DFT results

We ran r2SCAN+rVV10 on YSb3Te6 in P21/m and found that its magnetic moment is 0.00 μB per atom. We ran r2SCAN on PdZr5Ge2 in Cmcm and found that its magnetic moment is 0.00 μB per atom. We ran r2SCAN on Pd4Ni3 in C2/m and found that its magnetic moment is 0.56 μB per atom. We ran r2SCAN on GaCuLi2Cs2S4 in Ibam and found that its magnetic moment is 0.00 μB per atom. We ran r2SCAN on ZrYB4 in P6/mmm and found that its magnetic moment is 0.00 μB per atom. We ran r2SCAN on MgPtO4H2 in C2/c and found that its magnetic moment is 0.00 μB per atom. We ran r2SCAN on SnIn2Ni3 in Pmma and found that its magnetic moment is 0.00 μB per atom. When Cs2LiAlAs2 in Ibam is calculated with r2SCAN, the magnetic moment is 0.00 μB per atom. When ZnNi2Ge3 in P-4m2 is calculated with r2SCAN, the magnetic moment is 0.00 μB per atom. We ran r2SCAN on NbTa2C2Sb in P63/mmc and found that its magnetic moment is 0.00 μB per atom. When Hg4Ra4As in P-3m1 is calculated with r2SCAN+D4, the magnetic moment is 0.00 μB per atom. When Ta7Al in Im-3m is calculated with r2SCAN, the magnetic moment is 0.00 μB per atom. We ran r2SCAN on AlOs3Ti2 in P-3m1 and found that its magnetic moment is 0.00 μB per atom. We ran HSEsol on ZnBe3Mg4H16 in Pm and found that its magnetic moment is 0.00 μB per atom. When ZrHf2LuN5 in Cmcm is calculated with r2SCAN, the magnetic moment is 0.00 μB per atom. When Y4GaO10As in Cc is calculated with r2SCAN, the magnetic moment is 0.00 μB per atom. When Co8Ca3Na2Ge8 in I4/mmm is calculated with r2SCAN+rVV10, the magnetic moment is 0.00 μB per atom. We ran PBEsol on Be2Pt3Y in P6/mmm and found that its magnetic moment is 0.00 μB per atom. We ran r2SCAN on U4CN3 in R-3m (remark: the magnetic order is undecided) and found that its magnetic moment is 0.00 μB per atom. We ran HSEsol on BeB12H12 in C2/m and found that its magnetic moment is 0.00 μB per atom. When gamma-iron oxyhydroxide in Cmc21 is calculated with r2SCAN+U, the magnetic moment is 0.00 μB per atom. When Al4Pt2Ir4NbTa5Sb2 in C222 is calculated with r2SCAN, the magnetic moment is 0.00 μB per atom. When Heusler Cu2HfAl in Fm-3m is calculated with r2SCAN, the magnetic moment is 0.00 μB per atom. When BeSiP2 in Cmmm is calculated with r2SCAN, the magnetic moment is 0.00 μB per atom. We ran r2SCAN on LiRhSeS in R3m and found that its magnetic moment is 0.00 μB per atom. We ran r2SCAN on Ti16Hf8LiC16S12 in R3m (remark: the magnetic order is undecided) and found that its magnetic moment is 0.00 μB per atom. When Pd6RhCe in P4/mmm is calculated with r2SCAN (remark: the magnetic order is undecided), the magnetic moment is 0.12 μB per atom. When PbMn4O9 in C2/m is calculated with r2SCAN+U+rVV10, the magnetic moment is 0.86 μB per atom. We ran r2SCAN on Pt4Ti4Ge3Sb in P-43m (remark: the magnetic order is undecided) and found that its magnetic moment is 0.08 μB per atom. When CrMo3Si8 in P4/mmm is calculated with r2SCAN, the magnetic moment is 0.00 μB per atom. We ran r2SCAN+rVV10 on InGeSe in R-3m and found that its magnetic moment is 0.00 μB per atom. We ran r2SCAN+D4 on tantalum ditelluride in C2/c and found that its magnetic moment is 0.00 μB per atom.